First-principles data

crystal, space group, case, functional, density of states within about 0.4 eV of the Fermi level [states/eV per atom]
Ti3TaN, "Pm-3m, cubic", -, r2SCAN meta-GGA, 0.581
Ba2Pd4GaSb3, P-4m2, "neutral Ga-on-Sb antisite (4-fold site), 30-atom cell", HSE06 hybrid DFT, 0.448